{"formula": "gas-phase dissociative ionization e⁻ + Bi(OMe)3 → Bi(OMe)2 + OCH3⁺ (rearranged) + 2 e⁻", "xc": "r2SCAN-D4//ωB97X-D3(BJ)", "remark": "not checked against measurements", "thermochemical onset at 0 K [eV]": 10.05}
{"formula": "gas-phase reaction ZnCl(NHiPr) → ZnCl(NH2) + propene", "xc": "transition-state theory on ωB97M(2)//PBE0-D3(BJ)", "remark": "not checked against measurements", "log10 of the high-pressure-limit rate constant in s⁻¹ at 200 °C": -17.8, "log10 of the high-pressure-limit rate constant in s⁻¹ at 300 °C": -12.4, "log10 of the high-pressure-limit rate constant in s⁻¹ at 400 °C": -8.6}
{"formula": "the gas-phase dissociative ionization e⁻ + CdH2 → CdH⁺ + H + 2 e⁻", "xc": "r2SCAN-D4//ωB97X-D3(BJ)", "remark": "not checked against measurements", "thermochemical onset at 0 K [eV]": 10.69}
{"formula": "pair of neutral N and Co atoms in vacuum", "case": "lowest electronic state found, spin-unrestricted", "xc": "scalar-relativistic MP2", "remark": "less sure, as one determinant describes the pair poorly; unlike r2SCAN's", "net number of unpaired spins at a separation of 0.45 Å": 4}
{"formula": "gas-phase dissociation GeEt4⁺ → GeEt3 + C2H5⁺", "xc": "ωB97M-V//ωB97X-D3(BJ)", "remark": "not checked against measurements", "0 K dissociation energy [eV]": 2.94}
{"formula": "PF3_ad on the mixed Co–Si termination of CoSi(100) already covered by Si adatoms at an areal density of 15.4 nm⁻²", "case": "1.17 nm² cell", "xc": "rev-vdW-DF2", "shortest P–Si bond length between adsorbate and surface [angstrom]": 2.31, "r_max(F–P), adsorbate-internal bonds [angstrom]": 1.63}
{"formula": "aqueous equilibrium [Bi(NH3)2(H2O)6]³⁺ ⇌ [Bi(NH3)2(OH)(H2O)3]²⁺ + 2 H2O + H⁺", "xc": "DLPNO-CCSD(T)/CBS//B3LYP-D4 plus ωB97M-V/SMD solvation with no outer waters and a literature proton hydration energy", "remark": "the same calculation in ωB97M-V/SMD missed its lab check; the method's mean absolute error on like measurements is 4.4 log units", "acid ionization constant (pK_a) at 25 °C": -5.5}
{"formula": "amorphous HfO2 surface with an OH density of 6.7 nm⁻²", "case": "reaction O-H* + Ru(tmm)(CO)3 → O-Ru(CO)3(tmm·H)* (Ru(tmm)(CO)3 = tricarbonyl(trimethylenemethane)ruthenium) at a full inhibitor layer of trimethoxy(propyl)silane (bound by Si(nPr)(OMe)3 + H* → SiC5H13O2* + CH4O; 2.5 per nm²), 1.19 nm² cell, gas at 10 Pa", "xc": "transition-state theory on ωB97M-V//r2SCAN+rVV10", "remark": "not checked against measurements; from a constrained structure, not a true saddle; one patch of a glass that a learned potential made; the final products' energy is unknown; with estimated vibrations", "log10 of net reaction events per site per second at 150 °C, disregarding competing reactions": -44.7, "log10 of net reaction events per site per second at 250 °C, disregarding competing reactions": -36.5, "log10 of net reaction events per site per second at 350 °C, disregarding competing reactions": -30.9}
{"formula": "beta-trisilicon tetranitride", "case": "lithium dopant on a silicon site", "xc": "DFT-HSE06", "d_min(Li–N), q = -2 [angstrom]": 1.87, "lithium displacement from the lattice site in the -2 charge state [angstrom]": 0.09}
{"formula": "bare Ir(111)", "case": "surface Ir atom (bonded to 9 Ir, and to Ru of the adsorbate; level with the adsorbate-free surface's top heavy atom; one of 2 alike) beside reacted RuCp2 (split into C10H8Ru (on Ir) and 2 × H (on Ir)), coverage 0.98 per nm²", "xc": "r2SCAN on r2SCAN+rVV10 geometries", "remark": "other products may be lower", "Bader atomic charge q(Ir) in the electronic ground state [e]": -0.05, "final-state Bader charge of Ir, including the core-hole charge [e]": -0.20}
{"formula": "Li2AuBi", "sg": "No. 216", "case": "r2SCAN structure", "xc": "LAK + Boltzmann transport with a constant mean free path", "remark": "the same calculation in r2SCAN missed its lab check; the lattice has imaginary phonons at 295 K in one or more functionals", "ordinary Hall effect (OHE) coefficient at 295 K (weak field, negative for electrons) [×10⁻¹⁰ m³/C]": -8.54}
{"formula": "reaction Mo(cyclo[CCHCHCHCH])CpCl2* → MoCpCl2* + cyclo[CCHCHCHCH]* on Mo(110)", "xc": "r2SCAN+rVV10//rev-vdW-DF2", "remark": "this method puts whole depositions too far uphill", "ΔE_r (each adsorbed species calculated separately) [eV]": 0.48}
{"formula": "amorphous InGaZnO4", "case": "In atom (bonded to 5 O; to 4 O without the defect; 2.68 Å from the defect) at interstitial H (charge -1; as a hydroxyl; nearest metals In at 2.6 Å, Zn at 2.6 Å, Ga at 2.7 Å, In at 2.7 Å and In at 2.7 Å)", "xc": "DFT-r2SCAN", "remark": "such values missed their lab check, which had only other elements; a learned potential made the glass; metals trap two of the electrons, and in HSE06 such forms are almost never as stable as charge +1; the sign means little, as η is near 1", "¹¹⁵In quadrupolar coupling constant C_Q [MHz]": -232, "η (EFG)": 1}
{"formula": "the reaction Ru(acac)2(CO)2* → Ru(CH3C(O)CHC(CH2)O)(acac)(CO)2* + H* on Ru(10-15)", "case": "acac: acetylacetonate", "xc": "optB88-vdW//rev-vdW-DF2", "remark": "this method puts whole depositions too far uphill", "ΔE_r (each adsorbed species calculated separately) [eV]": -1.92}
{"formula": "monoclinic (P21/c) ZrO2 where La and Ge occupy 12.5% and 6.25% of the cation sites and compensating vacancies occupy 3.12% of the O sites", "case": "stress-free, one quasi-random Zr26La4Ge2O62 cell", "xc": "r2SCAN+rVV10", "remark": "not checked against measurements", "min(a_pc, b_pc, c_pc) [angstrom]": 5.204, "intermediate pseudocubic lattice parameter [angstrom]": 5.263, "length of the longest pseudocubic cell edge [angstrom]": 5.296}
{"formula": "unsupported 6-cation-layer slab model of the (11-20) surface of α-Al2O3 (corundum, R-3c)", "case": "indexed on a 4.8 × 4.8 × 13.0 Å cell, with 5 H2O taken up on each face per 36 Å² cell", "xc": "r2SCAN+rVV10", "remark": "not checked against measurements", "energy above the bulk α polymorph (corundum, R-3c) plus free H2O at 0 K [meV per cation]": -154.7}
{"formula": "the aqueous cleavage of the Ge-O bond of GeH2(SiH3)-OH (a cluster model of SiGe) by F⁻", "case": "3 further explicit waters, etchant at 1 mol/L, associative path", "xc": "r2SCAN-D4/SMD//B3LYP-D4", "remark": "this method missed its lab check; no saddle was found, so a constrained structure stands in for it", "free energy of the Ge–F bond-forming transition state TS1 relative to the isolated reactants at 25 °C [kJ/mol]": 44.0, "G_rel of the 3rd TS (Ge-O bond-breaking step, T = 25 °C, zero at isolated reactants) [kJ/mol]": 78.7}
{"formula": "SiMe3(NMe2) adsorbed on GaN(0001), with NH2 on three in four of the top Ga atoms and NH3 on the rest", "case": "coverage 0.95 per nm², intact", "xc": "rev-vdW-DF2//r2SCAN+rVV10", "remark": "not checked against measurements; the slab has an unscreened polarization field", "E_slab+ads − E_slab − E_ads,free [eV]": -0.52}
{"formula": "asymmetric Σ3 (55-1)/(117) [1-10] tilt boundary in diamond-cubic silicon", "xc": "DFT-PBEsol", "remark": "from thin grains and few k-points, so it can be tenths of an eV off; may depend on the cell's size", "calculated energy gap [eV]": 0.31}
{"formula": "third transition state in the aqueous cleavage of the Si-N bond of Si(NH2)3-N(SiH3)2 (a cluster model of silicon nitride) by water (helped by NH4⁺)", "case": "3 further explicit waters, etchant at 1 mol/L, associative path; at this point: Si-O forms", "xc": "B3LYP-D4/C-PCM", "Si–N distance to the leaving group [angstrom]": 1.779, "imag. freq. (abs. value) [1/cm]": 105, "bond-forming Si–O distance [angstrom]": 2.356, "angle between the incoming and leaving groups at the reaction center [°]": 174}
{"formula": "methylated amorphous SiO2 (a model of SiOCH), with 2.8 Si-CH3 and 1.4 OH per nm²", "case": "tricarbonyl(trimethylenemethane)ruthenium adsorbed on a full inhibitor layer of tris(dimethylamino)(methyl)silane (bound by SiMe(NMe2)3 + H* → SiC5H15N2* + C2H7N; 0.7 per nm²), 1.45 nm² cell", "xc": "r2SCAN+rVV10", "remark": "one patch of a glass that a learned potential made; the slab may have a lower form", "closest approach of the molecule's H to any surface Si atom [angstrom]": 2.88, "Δz of the precursor's Ru from the undisturbed layer's top heavy atom, positive above it [angstrom]": -0.7, "adsorbate net charge from Bader analysis [e]": -0.01}
{"formula": "Cl on O's site in amorphous In-Ga-Zn oxide (In:Ga:Zn = 1:3:6)", "case": "charge -1, as a chloride ion, with two electrons trapped near it, with Cl bonded to Zn at 2.43 Å, Ga at 2.57 Å, Zn at 2.67 Å", "xc": "DFT-r2SCAN", "remark": "a learned potential made the glass; the ion has left its site, so it's more like an interstitial near a neutral vacancy", "largest harmonic vibrational wavenumber with only the defect atoms free to move [1/cm]": 240, "net Bader charge of that chlorine atom [e]": -0.70}
{"formula": "coherent interface of W(001) with TiN(001)", "case": "matched at 1:1 surface cells, rotated by 0°, TiN strained by 5.9% and 5.9%", "xc": "r2SCAN+rVV10", "remark": "not checked against measurements; an idealized interface; the partner is strained, as a thick film wouldn't be; a lower structure may exist", "W_sep, cleavage plane in W behind its interfacial layer [J/m²]": 9.09}
{"formula": "gas-phase AsN homolysis to As and N", "case": "parent molecule: arsenic mononitride", "xc": "ωB97M-V//ωB97X-D3(BJ)", "remark": "not checked against measurements", "D_0 [eV]": 4.65}